Computed values

HSE06 predicts that the Hf(Al)–Zr(Al) complex in AlN (aluminium nitride) (charge -1, spin 1/2, about Cs symmetry, nucleus: Al with 4 N at 1.87 to 1.89 Å, 2.82 Å from the atom with the most spin, mean of 2 alike) has a quadrupole coupling eQVzz/h of ²⁷Al of -3.20 MHz, a field-gradient asymmetry η of 0.26, a net spin on the atom (in its Voronoi cell) of 0.053 electrons, a net p spin on the atom (in its PAW sphere) of 0.003 electrons and a net d spin on the atom (in its PAW sphere) of 0.009 electrons.
PBEsol on HSE06 geometries gives the Ge(Al)–Mg(Al) complex in corundum (aluminum(III) oxide) (charge -1, spin 1/2, about C3 symmetry, nucleus: Al with 6 O at 1.85 to 2.00 Å, 3.53 Å from the atom with the most spin, mean of 3 alike) (remark: this charge is never the stable one) a quadrupole coupling eQVzz/h of ²⁷Al of -3.57 MHz and a net spin on the atom (in its Voronoi cell) of 0.002 electrons.